monoclinic Sc6CN2 (No. 12); hybrid DFT (HSE06); density of states within about 0.2 eV of the Fermi level 0.444 states/eV per atom
tetragonal IrPtNi2Al4 (No. 107), -1.5% [110] uniaxial strain; HSE12s+SOC; density of states within about 0.2 eV of the Fermi level 0.285 states/eV per atom
hexagonal RuAl3 (No. 194); DFT (LDA); volume 14.9 Å³/atom
orthorhombic copper germanium selenide (No. 43); optB88-vdW; density of states within about 0.4 eV of the Fermi level 0.181 states/eV per atom
rhombohedral RuAuF6 (No. 166); HISS; calculated band gap 2.61 eV
tetragonal FrK2NbO4 (No. 121); DFT-PBEsol; static permittivity 11.4
monoclinic BaSr2S3 (No. 12); MACE-MPA-0 (machine-learned potential); transverse speed of sound in a polycrystal 2.782 km/s; elastic Debye temperature 295.8 K
Hf2S (P63/mmc); r²SCAN-L; volume 19.3 Å³/atom